PBEsol predicts that Ba substituting for La in La2Zn3GaGe4 [C222] (1 in 6) has a near-Fermi-level density of states (DOS, window half-width ≈ 0.4 eV) of 0.329 states/eV per atom.